Simulation summary

Calculations on the reaction Cl* + H* → HCl(g) (recombinative desorption) at neighbouring atoms of two dimers in one row (Si-Cl and Si-H) on H-passivated Si₀.₂₅Ge₀.₇₅(001)-2×1, except at the reaction site (A = 2.51 nm² per surface cell) with transition-state theory on rev-vdW-DF2//r²SCAN+rVV10 (remark: r2SCAN+rVV10 missed its lab check on barriers; a lower path may exist; one random arrangement of the alloy; the products lie above the transition state) yield a log10 of the rate constant of crossing the barrier in s⁻¹ (300 °C) of -9.8, a log10 of the rate constant of crossing the barrier in s⁻¹ (400 °C) of -6.3 and a log10 of the rate constant of crossing the barrier in s⁻¹ (500 °C) of -3.7.
With HSE06, we obtain for Re replacing Hf in ordered Hf₀.₅Zr₀.₅O₂ (P1̄, no. 2) (ordered alloy) a highest stable charge of 3 e and a lowest stable charge of -3 e.